## PH3 adsorbed on GaN(10-10), with one NH2 on each top Ga and one H on each top N, coverage 1.01 per nm², intact
r²SCAN+rVV10 results
remark: not checked against measurements
energy of adsorption, negative when adsorption is favorable: -0.27 eV

## NiCl2 adsorbed on the mixed nickel/silicon-terminated (111) face of NiSi already carrying 7.8 nickel adatoms per square nanometer, 1.16 nm² cell
optB88-vdW//rev-vdW-DF2 results
remark: the same calculation in rev-vdW-DF2 missed its lab check on clean surfaces; it may split as it lands
Ead (negative = bound): -4.38 eV

## atomic Cl adsorbed on Co/Si-terminated CoSi(100) precovered with 3.4 CO per nm², 1.17 nm² cell
RPBE//rev-vdW-DF2 results
remark: the same calculation in rev-vdW-DF2 missed its lab check on clean surfaces
Ead (negative = bound): -3.03 eV
E_ads − E_ads(clean surface), positive if weaker: -0.02 eV

## H2 on Al-terminated RuAl(100) with 20.5 H atoms per nm² preadsorbed, 1.07 nm² cell
r²SCAN+rVV10//rev-vdW-DF2 results
remark: the same calculation in rev-vdW-DF2 missed its lab check on clean surfaces
Ead (negative = bound): -0.46 eV
E_ads − E_ads(clean surface), positive if weaker: -0.41 eV

## IrO2 adsorbate on Ir(100)
RPBE//rev-vdW-DF2 results
remark: the same calculation in rev-vdW-DF2 missed its lab check
Ead (negative = bound): -3.76 eV
ΔEf (vs. Ir(s), H2O(g), H2(g)): 1.78 eV

## BHF2 adsorbate on Pt(111)
optB88-vdW//rev-vdW-DF2 results
remark: the same calculation in rev-vdW-DF2 missed its lab check; some starts fell apart, so it may be short-lived
Ead (negative = bound): -0.14 eV
formation energy E_f with respect to gaseous HF, BH3 and H2: -3.15 eV

## MeOH adsorbed on GaAs(110), with one OH on each top Ga and one H on each top As, coverage 0.74 per nm², intact
rev-vdW-DF2//r²SCAN+rVV10 results
remark: not checked against measurements; the surface is metastable, as it has a lower form
energy of adsorption, negative when adsorption is favorable: -0.74 eV

## CF2/NiO(100) adsorption system with a bare substrate, coverage 0.73 per nm², intact
r²SCAN+rVV10 results
remark: not checked against measurements; no Hubbard U
energy of adsorption, negative when adsorption is favorable: -1.84 eV

## N2H4* on CO-precovered Ru(0001), 9.8 CO nm⁻², 1.02 nm² cell
optB88-vdW//rev-vdW-DF2 results
remark: the same calculation in rev-vdW-DF2 missed its lab check on clean surfaces
Ead (negative = bound): -2.22 eV
E_ads − E_ads(clean surface), positive if weaker: -0.54 eV

## Hf(NEtMe)4 adsorbed on Ge(100)-(2×1), with one OH and one H on each dimer, and every OH on the same side of the row, coverage 0.39 per nm², intact
ωB97M-V//r²SCAN+rVV10 results
remark: not checked against measurements; at best metastable, as a reacted form is lower in r2SCAN+rVV10
energy of adsorption, negative when adsorption is favorable: -1.34 eV

## SiMe3(NMe2) adsorbed on Si(111), with one F on each top Si atom, coverage 0.87 per nm², intact
rev-vdW-DF2//r²SCAN+rVV10 results
remark: not checked against measurements; the gap nearly closes, so it's sensitive to the cell and method; an idealized termination
energy of adsorption, negative when adsorption is favorable: -0.37 eV

## SiH3N(CH3)2 adsorbed on the Mo-precovered (19.4 nm⁻²), Si-terminated (112) surface of tetragonal MoSi2, 1.24 nm² cell
optB88-vdW//rev-vdW-DF2 results
remark: the same calculation in rev-vdW-DF2 missed its lab check on clean surfaces; the surface itself rearranges; the layer rearranges into a lower form than its reference; an adsorbed state may be short-lived; it may split as it lands
Ead (negative = bound): -3.64 eV

## AlMe2(OiPr) adsorbed on fluorinated bixbyite Y2O3(111), with 3.1 bridging F per nm², coverage 0.52 per nm², intact
RPBE-D3//r²SCAN+rVV10 results
remark: not checked against measurements; counts from the monomer, though the vapour can be largely dimers
energy of adsorption, negative when adsorption is favorable: -2.83 eV

## RuO4 adsorbed on hydroxylated wurtzite ZnO(0001) with 5.6 bridging OH per nm², coverage 0.92 per nm², intact
r²SCAN+rVV10 in VASP results
remark: not checked against measurements; the gap nearly closes, so it's sensitive to the cell and method; the slab has an unscreened polarization field; a bond of the surface opens
energy of adsorption, negative when adsorption is favorable: -1.21 eV

## AlCl3 on Al/Rh-terminated RhAl(110) in the presence of preadsorbed CH2CHCH2 (3.0 × 10¹⁴ cm⁻²), 1.01 nm² cell
optB88-vdW//rev-vdW-DF2 results
remark: the same calculation in rev-vdW-DF2 missed its lab check on clean surfaces
Ead (negative = bound): -2.35 eV

## Sn(NMe2)4 adsorbed on bare Cu2O(111), coverage 0.81 per nm², intact
RPBE-D3//r²SCAN+rVV10 results
remark: not checked against measurements
energy of adsorption, negative when adsorption is favorable: -3.84 eV

## CO2/D0_23-ZrAl3(110) (Al-terminated)
rev-vdW-DF2 results
remark: this method missed its lab check
Ead (negative = bound): -1.02 eV
formation energy E_f with respect to gaseous H2O, CH4 and H2: 0.97 eV

## acetylacetone (enol) adsorbed on AlN(0001), with OH on three in four of the top Al atoms and H2O on the rest, coverage 1.00 per nm², intact
rev-vdW-DF2//r²SCAN+rVV10 results
remark: not checked against measurements; the slab has an unscreened polarization field; the surface is metastable, as it has a lower form
energy of adsorption, negative when adsorption is favorable: -0.58 eV

## H2(ads) on Cl-precovered Mo(321) with an Cl areal density of 7.2 × 10^14 cm⁻², 1.11 nm² cell
optB88-vdW//rev-vdW-DF2 results
remark: the same calculation in rev-vdW-DF2 missed its lab check on clean surfaces
Ead (negative = bound): -0.18 eV

## HF adsorbed on Si-terminated IrSi(011) (axes b < a < c) precovered with 10.2 F per nm², 1.57 nm² cell
r²SCAN+rVV10//rev-vdW-DF2 results
remark: the same calculation in rev-vdW-DF2 missed its lab check on clean surfaces; the surface itself rearranges; the layer rearranges into a lower form than its reference; an adsorbed state may be short-lived; the layer has a lower arrangement that the search missed; the search may have missed a lower arrangement of the layer; may include a further rebuilding of the surface
Ead (negative = bound): -0.39 eV
E_ads − E_ads(clean surface), positive if weaker: 0.00 eV

## WOF4 on Si-terminated tetragonal WSi2(112) with 14.5 preadsorbed Si atoms/nm², 1.24 nm² cell
r²SCAN+rVV10//rev-vdW-DF2 results
remark: the same calculation in rev-vdW-DF2 missed its lab check on clean surfaces; an adsorbed state may be short-lived; the search may have missed a lower arrangement of the layer
Ead (negative = bound): -0.80 eV
E_ads − E_ads(clean surface), positive if weaker: -0.17 eV

## MeOH adsorbed on α-cristobalite SiO2(101) with 4.9 OCH3 per nm², coverage 0.61 per nm², intact
RPBE-D3//r²SCAN+rVV10 results
remark: not checked against measurements; distant slab atoms move, so it may depend on the cell's size
energy of adsorption, negative when adsorption is favorable: -0.43 eV

## (CH3)3SiCl* on an otherwise adsorbate-free Cu(110) facet, coverage 0.93 per nm², intact
rev-vdW-DF2 results
remark: the same calculation in r2SCAN+rVV10 missed its lab check
energy of adsorption, negative when adsorption is favorable: -0.57 eV

## Zr(NEtMe)4 adsorbed on chlorinated rutile TiO2(110), with 2.6 terminal Cl and 2.6 bridging Cl per nm², coverage 0.44 per nm², intact
rev-vdW-DF2//r²SCAN+rVV10 results
remark: not checked against measurements; the gap nearly closes, so it's sensitive to the cell and method; depends on the slab's thickness
energy of adsorption, negative when adsorption is favorable: -1.42 eV